Computed values

Crystal & Symmetry & Case & Theory & Remark & Result \\
\hline
ordered Mg₀.₇₅Zn₀.₂₅S(110) surface & P4/mmm & 10.2 Å thin film & LDA & - & average nearest-neighbor distance 2.472 angstrom; height difference between the highest and lowest nuclei in the film 7.885 angstrom; smallest interatomic separation 2.371 angstrom \\
LiOsO3 & R-3c & (11-20) surface, 7.6 Å film & MACE-MPA-0 (machine-learned potential) & - & specific surface energy 1.26 J m⁻² \\
SrAl₄(100) surface & I4/mmm & 6.6 Å thin film & PBEsol & - & specific surface energy 0.95 J m⁻² \\
TaSnSe₄ & P2/m & two-dimensional crystal, layer count 2 & rev-vdW-DF2 & - & N(E) within ~0.2 eV of EF 0.406 states/eV per atom \\
BaSrGa₃Al(11-20) surface & P3m1 & 6.6 Å thin film & LDA & - & work function φ 2.98 eV \\
SnGeH & - & two-dimensional crystal & PBEsol & doubtful & work function φ 4.72 eV \\
PdAu & P-6m2 & (11-20) surface, 4.2 Å film & EAM (force field) & - & specific surface energy 1.46 J m⁻² \\
HfSiC₂ & R3m & Ta_{Hf}, 1/7 substitution & r2SCAN & - & net μ_spin per cell 0.969 μ_B; largest on-site spin moment 0.106 μ_B \\